With r²SCAN, we obtain for Ba2Pd3CuSb4 (P-4m2) an absorption cross section per unit volume of a small sphere in water from 400 to 700 nm of 23 μm²/μm³ and an absorption cross section per unit volume of a small sphere in water from 700 to 1350 nm of 8.9 μm²/μm³.
Calculations on Sc4FeIr (C2/c) with r²SCAN yield a Sc spin moment magnitude (with SOC) of 0.26 μB and a Fe spin moment magnitude (with SOC) of 2.04 μB.
Calculations on Y2RhPt (Pmc21) with r²SCAN yield an absorption cross section per unit volume of a small sphere in water from 400 to 700 nm of 15 μm²/μm³ and an absorption cross section per unit volume of a small sphere in water from 700 to 1350 nm of 5.0 μm²/μm³.
With r²SCAN, we obtain for YZrW4 (F-43m) a mean net atomic charge of Y from Bader analysis of 1.57 e, a mean net atomic charge of Zr from Bader analysis of 1.46 e and a mean net atomic charge of W from Bader analysis of -0.76 e.
Calculations on Sr2CaPt4Sb3 (P-4m2) with r²SCAN yield an imaginary dielectric function ε_2 (interband only) at 3 eV of 9.3 and an imaginary dielectric function ε_2 (interband only) at 5 eV of 6.1.
Calculations on Ba3ThF10 (Cmcm) with r²SCAN yield a conduction-band effective mass along c of 1.9 m0, an electron mass parallel to the b-axis of 2.2 m0 and an electron effective mass along a of 3.1 m0.
Calculations on Dy6CoTe2 (P-62m) with r2SCAN+rVV10 yield a partial DOS of Dy 5d states at E_F per eV and Dy atom of 0.93, a partial DOS of Co 3d states at E_F per eV and Co atom of 0.74, a partial DOS of Te 5s states at E_F per eV and Te atom of 0.008 and a partial DOS of Te 5p states at E_F per eV and Te atom of 0.060.
Calculations on YOF (P21/c) with r²SCAN yield a mean net atomic charge of Y from Bader analysis of 2.28 e, a mean net atomic charge of O from Bader analysis of -1.44 e and a mean net atomic charge of F from Bader analysis of -0.84 e.
Calculations on Ti4Ta2Nb2Mo (P-1) with r²SCAN yield a resistivity–mean free path product along the worst axis of 11.6 ×10⁻¹⁶ Ω m².
With r²SCAN, we obtain for NiPtZnAl (F-43m) an atomic volume of 13.1 Å³/atom.
With HSE06, we obtain for ScNiIrSn (F-43m) a theoretical energy gap of 0.23 eV.
Calculations on Rb4BaMn3F12 (Im-3m) with r2SCAN+U yield a mean net atomic charge of Rb from Bader analysis of 0.91 e, a mean net atomic charge of Ba from Bader analysis of 1.67 e, a mean net atomic charge of Mn from Bader analysis of 1.64 e and a mean net atomic charge of F from Bader analysis of -0.85 e.